Calculated properties

- initially bare Si(100), with buckled dimers (p(2×2)), after adding 10.2 Cl per nm², one impact of a neutral 15 eV Ar atom, incident along the normal, on a line that passes 1.55 Å from Cl 0.7 Å below the top and 1.81 Å from Cl 1.9 Å below the top, slab at 0 K, depths below the host's highest atom, negative above it: r²SCAN molecular dynamics (remark: the total energy wasn't well conserved; one trajectory, not a mean) kinetic energy of the impinging particle at a simulation time of 43.7 fs 7.50 eV, kinetic energy of the impinging particle at a simulation time of 55.7 fs 4.58 eV, kinetic energy of the impinging particle at a simulation time of 138.7 fs 0.54 eV, kinetic energy of the impinging particle at a simulation time of 297.7 fs 0.25 eV, kinetic energy of the impinging particle at a simulation time of 423.7 fs 0.49 eV, kinetic energy of the impinging particle at a simulation time of 555.7 fs 0.84 eV
- SnS-type SiGeSeTe monolayer with Si and Te on top and Ge and Se on the bottom, in a form that is relaxed from a start with the two planes slid opposite ways, and the metals close together between the chalcogens, on the polar form's lattice: DFT (PBEsol) (remark: not checked against measurements; the gap closes, so it's sensitive to the k-mesh) energy referenced to the polar state -184.71 meV per 4-atom cell
- amorphous Si₄O₅N₂ network, one Xe atom, at one cell's bottleneck, in a ring of 8 Si, 1 N and 7 O atoms, centred 1.84 Å from the nearest atom of the undisturbed glass, closest contact Xe to O 2.61 Å: r²SCAN+rVV10 (remark: a learned potential made the glass) length of the activated jump 6.4 angstrom, maximum net displacement of a glass atom in the jump over the barrier 0.5 angstrom, single-hop migration barrier from the shallower site (coarser settings) 1.46 eV, Em of that single hop from its lower-energy site (coarser settings) 3.33 eV
- tungsten on the silicon site near the Si₄O₅N₂/silicon(001) interface, 1.4 Å from interface 2 in a-Si₄O₅N₂, coordinated by 1 N and 3 O: hybrid DFT (HSE06) (remark: one site in one model) net spin magnetic moment in charge state +1 1 μ_B, W–O bond length, the shortest bond of the W atom, in charge state +1 1.800 angstrom, IAO charge of the W atom, charge state +1 1.75 e, largest atomic Hirshfeld spin population, on W, charge state +1 0.75 μ_B
- a-SiO₂ (4.1 OH/nm²), band of the Si-O stretch of OH bonded to Si (the lower in wavenumber of 2 such; 2 modes per cell) at the reacting site after the step O-H* + SiMe3(OMe) → O-SiMe2(OMe)* + CH4, 1.5 nm² per periodic cell: r²SCAN+rVV10 (remark: one small patch, and a learned potential made the glass; the product may have lower forms) average bond length for the stretching mode 1.621 angstrom, longitudinal Cartesian force constant between the bonded atoms 26.7 eV/Å²
- HfZrO4 (Pc), W on Hf's site next to a vacancy of Zr, polar orthorhombic phase, Hf and Zr in alternate (001) planes, charge -1, spin 1/2, about C1 symmetry, nucleus: O with 2 Hf at 2.16 to 2.29 Å, 2 Zr at 2.18 to 2.27 Å and 1 O at 2.22 Å, 2.22 Å from the atom with the most spin: r²SCAN on HSE06 geometries (remark: this charge is never the stable one; in a test radical the isotropic part was over 25% off the all-electron value) ¹⁷O isotropic hyperfine coupling constant -56.2 MHz, A_dip(¹⁷O) (A∥ = A_iso + 2A_dip) -29.7 MHz
- Ru(0001) (clean surface), surface Ru atom (bonded to 9 Ru, and to C and Hf of the adsorbate; 0.1 Å above the adsorbate-free surface's top heavy atom; one of 2 alike) beside intact adsorbed HfCp2Me2, adsorbate coverage of 0.99 per nm²: PBEsol ΔSCF on r²SCAN+rVV10 geometries (remark: its lab check passed, but had no case like this; partly dissociated, with a bond stretched by over 18%) BE(Ru 3d5/2) relative to the Fermi edge with single-line experimental calibration 279.71 eV, Ru 3d5/2 core-level shift with respect to the substrate line -0.29 eV
- surface reaction HCHO(ads) → HCO(ads) + H(ads) on Ir(111) precovered with 1.9 ethylcyclopentadienyl groups per nm², slab cell with a surface area of 1.61 nm²: r²SCAN+rVV10//rev-vdW-DF2 (remark: the same calculation in rev-vdW-DF2 missed its lab check on clean surfaces' barriers; any barrier to entering the layer is left out; the saddle is mainly another motion than the bond's breaking) ETS relative to the gas-phase reactant -1.13 eV
- the aqueous cleavage of the Ge-Ge bond of Ge(OH)2F-GeH3 (a cluster model of germanium) by HF, 3 further explicit waters, etchant at 1 mol/L, associative path: LC-ωPBE-D3(BJ)/SMD//B3LYP-D4 (remark: this method missed its lab check; ωB97M-V's barriers for Ge and SiGe are far above those from measured etch rates) Gibbs free energy of activation ΔG‡ at 25 °C for the greatest climb from the reactants or any previously reached minimum 190.1 kJ mol⁻¹, log10 of the pseudo-first-order Eyring rate constant per bond in s⁻¹ at 25 °C and 1 mol/L etchant -20.5
- orthorhombic ZrSi₂ (Cmcm), magnesium substituting for silicon, lowest-energy inequivalent site, rich limits bounded by the elemental phases or spontaneous vacancy formation, competing compounds not considered: optB86b-vdW on r²SCAN geometries (remark: not checked against measurements) dissolution energy of Mg from bulk Mg (Zr-rich) -0.39 eV, dissolution energy of Mg from bulk Mg (Si-rich) 0.61 eV
- bimolecular gas-phase O-transfer step from IrH(PF₃)₃ + N₂O to IrH(O)(PF₃)₃ + N₂: ωB97X-D3(BJ) entropy of activation at 298 K and 1 bar (singlet pathway, from separated reactants) -145.8 J/(mol K), zero-point energy correction to the activation enthalpy from separated reactants (singlet pathway) -4.9 kJ mol⁻¹
- Pb occupying Au lattice sites at the Σ7 (321)[-111] symmetric tilt grain boundary in fcc Au, areal density of 1 Pb per 0.32 nm² of interface, extension normal to the interface at 0 K, in-plane cell vectors frozen, 44-site bicrystal, minimum width 5.1 Å, interfaces 12 Å apart, strain relative to the Pb-free bicrystal length, tensile stress positive: DFT (r2SCAN) normal stress under 0% tensile strain -3.9 GPa, normal stress under 3% tensile strain 1.3 GPa, normal stress under 6% tensile strain 4.7 GPa, normal stress under 9% tensile strain 7.0 GPa, normal stress under 9.75% tensile strain 7.0 GPa, normal stress under 10.5% tensile strain 6.6 GPa